First-principles data

At the r2SCAN level, RhSi (space group Pnma) (r2SCAN structure, axes b < a < c) shows a ballistic conductance per area (across the (111) plane) of 0.325 ×10¹⁵ S/m².